Calculated properties

compound; space group; system; functional; remark; average nearest-neighbor distance ⟨dNN⟩ [Å]; geometric slab thickness excluding atomic radii [Å]; shortest interatomic distance [Å]
Mo2Nb3W; Cm; (010) facet, 6.4 Å thin film; r²SCAN; -; 2.605; 4.899; 2.484
BMn2; I4/mcm; (100) facet, 10.0 Å thin film; GGA-PBEsol; doubtful; 2.093; 9.120; 2.035